Calculated properties

According to r2SCAN, the iridium silicide Ir2Si in Pnma, #62 has a G of 118 GPa and a tensile modulus of 313 GPa.
According to r2SCAN+rVV10, the (201) facet of Fe3Al8 intermetallic in C2/c, #15 has a specific surface energy of 1.74 J/m².